Computed values

A neutral V(Br) center (next to 1 Ca and 2 Hg) in Ca2HgBr6 [C2/m, #12] (relative to the pure elements, supercell of 27 atoms) was studied in r2SCAN+D4 (remark: doubtful: it includes the strain energy of another functional's geometry), where its E_form equals 2.73 eV.

A neutral Ca(Mg) center (14-fold site) in CaMg6Cu6 [P6/mmm, #191] (relative to the pure elements, supercell of 39 atoms) was studied in PET-MAD-S 1.6 (machine-learned potential), where its E_form equals 0.32 eV.

Within HSE06 hybrid DFT, a neutral V(Pt) center (site 1 of 2) in Y4RuPt3 [P4/mmm, #123] (relative to the pure elements, supercell of 32 atoms) (remark: doubtful: it includes the strain energy of another functional's geometry) is found to have an E_form of 2.34 eV.

Within r2SCAN meta-GGA, a neutral Co-on-V antisite in V6RhCo [Pm-3] (32-atom cell, from the pure elements) is found to have an E_form of 0.79 eV.

A neutral V(Ga) center (site 3 of 3) in Ga3Al4P4As3 [R3m, #160] (relative to the pure elements, supercell of 42 atoms) was studied in AM05 (remark: doubtful: it includes the strain energy of another functional's geometry), where its E_form equals 3.51 eV.

Within DFT-LDA, a neutral V(Ga) center (site 2 of 3) in Ga3BN2P2 [P3m1, #156] (relative to the pure elements, supercell of 32 atoms) (remark: doubtful: it includes the strain energy of another functional's geometry) is found to have an E_form of 0.96 eV.

A neutral Ti vacancy in TiIrSi [P31m] (27-atom cell, from the pure elements) was studied in BEEF-vdW (remark: doubtful: it includes the strain energy of another functional's geometry), where its E_form equals 2.84 eV.

Within r2SCAN meta-GGA, a neutral Se interstitial in spinel MgSc2Se4 [Fd-3m] (28-atom cell, from the pure elements) is found to have an E_form of 1.39 eV.